{"formula": "Cu2CdSnSeS3", "sg": "Cm, #8", "xc": "r2SCAN+D3(BJ)+SOC", "remark": "doubtful: the gap is so narrow that the bands may be inverted", "mean electron effective mass [electron masses]": 0.07}
{"formula": "Cs2PoCl6", "sg": "Fm-3m", "xc": "LDA", "mean electron effective mass [electron masses]": 0.63}
{"formula": "Hg2Zn3S4Se", "sg": "Imm2, #44", "xc": "r2SCAN", "mean electron effective mass [electron masses]": 0.11}
{"formula": "SrTiP2O8", "sg": "P-3", "xc": "BLYP", "remark": "doubtful", "mean electron effective mass [electron masses]": 1.90}